Computed values

Within harmonic transition-state theory on rev-vdW-DF2, the reaction AlBrCl* → AlBr* + Cl* on Al/Sc-terminated Al3Sc(111) (remark: this method missed its lab check on barriers) is found to have a log10 k_f(200 °C) in s⁻¹ of 10.4, a log10 k_f(300 °C) in s⁻¹ of 10.8, a log10 k_f(400 °C) in s⁻¹ of 11.1 and a log₁₀(k_−1/s⁻¹), reverse step, per site with θ = 1 for each reacting adsorbate, T = 300 °C of 10.3.
the reaction C2H2* → 2 CH* on Ir(111) precovered with 23.3 B per nm² (1.03 nm² cell) was studied in harmonic transition-state theory on optB88-vdW//rev-vdW-DF2 (remark: the same calculation in rev-vdW-DF2 missed its lab check on clean surfaces' barriers; the surface itself rearranges; the layer rearranges into a higher form than its reference, and a lower one may exist; the saddle has no imaginary mode on a rigid slab; the search may have missed a lower arrangement of the layer), where its log10 k_f(200 °C) in s⁻¹ equals -0.3, its log10 k_f(300 °C) in s⁻¹ equals 2.0 and its log10 k_f(400 °C) in s⁻¹ equals 3.7.
Within harmonic transition-state theory on optB88-vdW//rev-vdW-DF2, surface decomposition of SiHF3* to SiHF2* + F* on the Si termination of CoSi2(111) (remark: the same calculation in rev-vdW-DF2 missed its lab check on barriers) is found to have a log10 k_f(200 °C) in s⁻¹ of 1.5, a log10 k_f(300 °C) in s⁻¹ of 3.2, a log10 k_f(400 °C) in s⁻¹ of 4.5, a log₁₀(k_−1/s⁻¹), reverse step, per site with θ = 1 for each reacting adsorbate, T = 300 °C of 2.1 and a log10 of the reactive sticking probability at 300 °C of -9.8.
Within harmonic transition-state theory on rev-vdW-DF2, surface decomposition of CH3CH* to CH2CH* + H* on the Si termination of TaSi2(10-12) (remark: this method missed its lab check on barriers) is found to have a log10 k_f(200 °C) in s⁻¹ of 6.7, a log10 k_f(300 °C) in s⁻¹ of 7.7, a log10 k_f(400 °C) in s⁻¹ of 8.4 and a log₁₀(k_−1/s⁻¹), reverse step, per site with θ = 1 for each reacting adsorbate, T = 300 °C of 7.2.
the reaction Ru(EtCp)(dmpd)* → Ru(cyclo[C(CHCH3)CHCHCHCH])(dmpd)* + H* on Ru(0001) precovered with 0.6 (EtCp) per nm² (1.59 nm² cell, dmpd: 2,4-dimethylpentadienyl) was studied in harmonic transition-state theory on RPBE//rev-vdW-DF2 (remark: may be too fast, as any rise to the separated fragments isn't counted; the reactant is unbound in this method, so this means little), where its log10 k_f(200 °C) in s⁻¹ equals 4.7, its log10 k_f(300 °C) in s⁻¹ equals 6.2 and its log10 k_f(400 °C) in s⁻¹ equals 7.3.
the CH2CH* → CH2* + CH* step on the Si-terminated PtSi(011) surface, indexed with b < a < c was studied in harmonic transition-state theory on RPBE//rev-vdW-DF2, where its log10 k_f(200 °C) in s⁻¹ equals -13.0, its log10 k_f(300 °C) in s⁻¹ equals -8.7 and its log10 k_f(400 °C) in s⁻¹ equals -5.6.
Within harmonic transition-state theory on optB88-vdW//rev-vdW-DF2, the reaction Ta((CH3)3CNH)(NH)* → Ta((CH3)3CNH)N* + H* on N-terminated ε-TaN(10-11) (remark: the same calculation in rev-vdW-DF2 missed its lab check on barriers) is found to have a log10 k_f(200 °C) in s⁻¹ of 5.2, a log10 k_f(300 °C) in s⁻¹ of 6.6, a log10 k_f(400 °C) in s⁻¹ of 7.6 and a log₁₀(k_−1/s⁻¹), reverse step, per site with θ = 1 for each reacting adsorbate, T = 300 °C of 0.5.
the dissociation of Mo(cyclo[CCHCHCHCHCH])* into Mo* and cyclo[CCHCHCHCHCH]* on the Si-terminated Mo3Si(110) surface was studied in harmonic transition-state theory on r²SCAN+rVV10//rev-vdW-DF2 (remark: the same calculation in rev-vdW-DF2 missed its lab check on barriers; no saddle was found on the path), where its log10 k_f(200 °C) in s⁻¹ equals -3.5, its log10 k_f(300 °C) in s⁻¹ equals -0.2, its log10 k_f(400 °C) in s⁻¹ equals 2.0 and its log₁₀(k_−1/s⁻¹), reverse step, per site with θ = 1 for each reacting adsorbate, T = 300 °C equals 13.0.
the reaction Mo((CH3)3CN)2* + O* → Mo(CH3C(CH2)(CH3)N)((CH3)3CN)* + OH* on Mo(321) was studied in harmonic transition-state theory on optB88-vdW//rev-vdW-DF2 (remark: the same calculation in rev-vdW-DF2 missed its lab check on barriers), where its log10 of the forward rate constant in s⁻¹ at 200 °C, per site at unit coverages equals 1.0, its log10 of the forward rate constant in s⁻¹ at 300 °C, per site at unit coverages equals 3.1, its log10 of the forward rate constant in s⁻¹ at 400 °C, per site at unit coverages equals 4.5 and its log₁₀(k_−1/s⁻¹), reverse step, per site with θ = 1 for each reacting adsorbate, T = 300 °C equals 1.1.
CH3* → CH2* + H* on CH3-precovered Rh(111) (6.0 CH3/nm²) (simulation cell of 1.01 nm² in the surface plane) was studied in harmonic transition-state theory on optB88-vdW//rev-vdW-DF2 (remark: the same calculation in rev-vdW-DF2 missed its lab check on clean surfaces' barriers; the search may have missed a lower arrangement of the layer), where its log10 k_f(200 °C) in s⁻¹ equals 10.7, its log10 k_f(300 °C) in s⁻¹ equals 11.1, its log10 k_f(400 °C) in s⁻¹ equals 11.4 and its log₁₀(k_−1/s⁻¹), reverse step, per site with θ = 1 for each reacting adsorbate, T = 300 °C equals 8.0.
the reaction CHCHCHCHCH* → CHCHCHCHC* + H* on W(110) was studied in harmonic transition-state theory on rev-vdW-DF2 (remark: this method missed its lab check on barriers), where its log10 k_f(200 °C) in s⁻¹ equals 9.8, its log10 k_f(300 °C) in s⁻¹ equals 10.5, its log10 k_f(400 °C) in s⁻¹ equals 10.9 and its log₁₀(k_−1/s⁻¹), reverse step, per site with θ = 1 for each reacting adsorbate, T = 300 °C equals 4.8.
Within harmonic transition-state theory on RPBE//rev-vdW-DF2, surface decomposition of Al(CH3)2ClI* to Al(CH3)2Cl* + I* on the Al termination of Al3Ti(110) is found to have a log10 k_f(200 °C) in s⁻¹ of 6.6, a log10 k_f(300 °C) in s⁻¹ of 7.7 and a log10 k_f(400 °C) in s⁻¹ of 8.5.
the dissociation of adsorbed CH2CHNH2 into adsorbed CHCHNH2 and H on the Al/Ni-terminated NiAl(110) surface was studied in harmonic transition-state theory on rev-vdW-DF2 (remark: this method missed its lab check on barriers), where its log10 k_f(200 °C) in s⁻¹ equals 6.4, its log10 k_f(300 °C) in s⁻¹ equals 7.4, its log10 k_f(400 °C) in s⁻¹ equals 8.2, its log₁₀(k_−1/s⁻¹), reverse step, per site with θ = 1 for each reacting adsorbate, T = 300 °C equals 7.2 and its log10 of the reactive sticking probability at 300 °C equals -3.4.
Within harmonic transition-state theory on RPBE//rev-vdW-DF2, H atom transfer from adsorbed CH3CH(CH3)O to the Si-terminated C54-TiSi2(111) surface, leaving CH3C(CH3)O* is found to have a log10 k_f(200 °C) in s⁻¹ of 1.4, a log10 k_f(300 °C) in s⁻¹ of 3.5, a log10 k_f(400 °C) in s⁻¹ of 4.9 and a log₁₀(k_−1/s⁻¹), reverse step, per site with θ = 1 for each reacting adsorbate, T = 300 °C of 9.3.
Within harmonic transition-state theory on optB88-vdW//rev-vdW-DF2, the reaction Ni(iPr-amd)2* → Ni(CH3CH(CH3)NC(CH2)NCH(CH3)CH3)(iPr-amd)* + H* on Si-terminated NiSi2(111) (iPr-amd: N,N'-diisopropylacetamidinate) (remark: the same calculation in rev-vdW-DF2 missed its lab check on barriers) is found to have a log10 k_f(200 °C) in s⁻¹ of -6.0, a log10 k_f(300 °C) in s⁻¹ of -2.7, a log10 k_f(400 °C) in s⁻¹ of -0.4, a log₁₀(k_−1/s⁻¹), reverse step, per site with θ = 1 for each reacting adsorbate, T = 300 °C of -6.5 and a log10 of the reactive sticking probability at 300 °C of 0.0.
the elementary step BHCl* + * → BCl* + H* on Co(0001) was studied in harmonic transition-state theory on RPBE//rev-vdW-DF2, where its log10 k_f(200 °C) in s⁻¹ equals 12.9, its log10 k_f(300 °C) in s⁻¹ equals 13.0, its log10 k_f(400 °C) in s⁻¹ equals 13.1 and its log₁₀(k_−1/s⁻¹), reverse step, per site with θ = 1 for each reacting adsorbate, T = 300 °C equals 11.0.
Within harmonic transition-state theory on RPBE//rev-vdW-DF2, SiCl2F(ads) → SiCl2(ads) + F(ads) on Si-terminated tetragonal MoSi2(112) (remark: the saddle has no imaginary mode on a rigid slab) is found to have a log10 k_f(200 °C) in s⁻¹ of 4.3, a log10 k_f(300 °C) in s⁻¹ of 5.7, a log10 k_f(400 °C) in s⁻¹ of 6.6 and a log₁₀(k_−1/s⁻¹), reverse step, per site with θ = 1 for each reacting adsorbate, T = 300 °C of 5.7.
Within harmonic transition-state theory on optB88-vdW//rev-vdW-DF2, RhCl(PF3)* dissociation into RhCl* and PF3* on the Al/Rh-terminated RhAl(110) surface (remark: the same calculation in rev-vdW-DF2 missed its lab check on barriers) is found to have a log10 k_f(200 °C) in s⁻¹ of 4.1, a log10 k_f(300 °C) in s⁻¹ of 5.6, a log10 k_f(400 °C) in s⁻¹ of 6.6 and a log₁₀(k_−1/s⁻¹), reverse step, per site with θ = 1 for each reacting adsorbate, T = 300 °C of 8.2.
the reaction Mo(NH2)F2* → Mo(HF)(NH)F* on Mo/N-terminated β-Mo2N(001) was studied in harmonic transition-state theory on r²SCAN+rVV10//rev-vdW-DF2 (remark: the same calculation in rev-vdW-DF2 missed its lab check on barriers), where its log10 k_f(200 °C) in s⁻¹ equals -3.7, its log10 k_f(300 °C) in s⁻¹ equals -0.7, its log10 k_f(400 °C) in s⁻¹ equals 1.4 and its 300 °C reverse rate constant, log10(k/s⁻¹) equals 10.5.
Within harmonic transition-state theory on r²SCAN+rVV10//rev-vdW-DF2, the reaction Ni(EtCp)* → Ni(cyclo[C(CHCH3)CHCHCHCH])* + H* on Ni-terminated δ-Ni2Si(100) (axes b < a < c) (remark: the same calculation in rev-vdW-DF2 missed its lab check on barriers; the barrier may be too low, as DFT didn't follow the whole path) is found to have a log10 k_f(200 °C) in s⁻¹ of 10.7, a log10 k_f(300 °C) in s⁻¹ of 11.1, a log10 k_f(400 °C) in s⁻¹ of 11.4 and a log₁₀(k_−1/s⁻¹), reverse step, per site with θ = 1 for each reacting adsorbate, T = 300 °C of 8.7.
Within harmonic transition-state theory on RPBE//rev-vdW-DF2, the reaction Co(Cp)* → Co(cyclo[CCHCHCHCH])* + H* on Co/Si-terminated CoSi(100) is found to have a log10 k_f(200 °C) in s⁻¹ of 2.7, a log10 k_f(300 °C) in s⁻¹ of 4.4, a log10 k_f(400 °C) in s⁻¹ of 5.6 and a log₁₀(k_−1/s⁻¹), reverse step, per site with θ = 1 for each reacting adsorbate, T = 300 °C of 10.7.
the elementary step AlHCl* + * → AlCl* + H* on Cu(111) was studied in harmonic transition-state theory on r²SCAN+rVV10//rev-vdW-DF2 (remark: the same calculation in rev-vdW-DF2 missed its lab check on barriers), where its log10 k_f(200 °C) in s⁻¹ equals 12.7, its log10 k_f(300 °C) in s⁻¹ equals 12.8, its log10 k_f(400 °C) in s⁻¹ equals 12.8 and its log₁₀(k_−1/s⁻¹), reverse step, per site with θ = 1 for each reacting adsorbate, T = 300 °C equals 10.6.